PBEsol, harmonic run on SnZn3Rh4 [P4/mmm], element: Zn finished: DFT-PBEsol per-axis ⟨u²⟩^(1/2) of Zn at T = 298 K = 0.072 Å